First-principles data

Task: estimate the r2SCAN+rVV10 result for Fm-3m Pt(100) on Cmcm Sr3Sn2O7(100).
Answer: closest atomic contact across the interface 2.21 angstrom and interface dipole Δ 3.63 eV

Task: estimate the r2SCAN+rVV10 result for a Cr(111)/hexagonal CdS(0001)B junction, fit 2.
Answer: closest atomic contact across the interface 2.27 angstrom and interface dipole Δ -1.55 eV

Q: What does r2SCAN+rVV10 give for Fm-3m TiC(100) on I-43d Th3P4(100)?
A: The closest atomic contact across the interface is 1.83 angstrom and the interface dipole Δ is 1.54 eV.

Q: What does r2SCAN+rVV10 give for P6/mmm HfB2(0001) on R-3 CaSnO3(01-12), fit 2?
A: The closest atomic contact across the interface is 2.08 angstrom and the interface dipole Δ is 1.72 eV.

Task: estimate the r2SCAN+rVV10 result for a Cu(111)/InN(10-10) junction.
Answer: closest atomic contact across the interface 1.98 angstrom and interface dipole Δ 0.212 eV

Task: estimate the r2SCAN+rVV10 result for Fm-3m TiN(100) on I4/mcm Ba3TiS5(001).
Answer: closest atomic contact across the interface 2.36 angstrom and interface dipole Δ 0.857 eV

Q: What does r2SCAN+rVV10 give for a Pt2Si(100)/CaMg2Sb2(0001) junction, fit 2?
A: The closest atomic contact across the interface is 2.60 angstrom and the interface dipole Δ is 1.93 eV.

Q: What does r2SCAN+rVV10 give for R-3m AgScO2(0001) on Fd-3m Si(100), fit 4?
A: The closest atomic contact across the interface is 1.64 angstrom and the interface dipole Δ is -1.55 eV.

Q: What does r2SCAN+rVV10 give for an AlB2-type YSi2(10-10)/BaSrTi2O6(110) [perovskite (100)] junction?
A: The closest atomic contact across the interface is 1.81 angstrom and the interface dipole Δ is 0.249 eV.

Q: What does r2SCAN+rVV10 give for an Al(110)/Na3PaF8(110) junction?
A: The closest atomic contact across the interface is 1.82 angstrom and the interface dipole Δ is 0.783 eV.

Q: What does r2SCAN+rVV10 give for an YSb(100)/PbS(100) junction?
A: The closest atomic contact across the interface is 2.77 angstrom and the interface dipole Δ is 0.603 eV.

Task: estimate the r2SCAN+rVV10 result for a VIr3(100)/Sb2S3(100) junction.
Answer: closest atomic contact across the interface 2.33 angstrom and interface dipole Δ 0.220 eV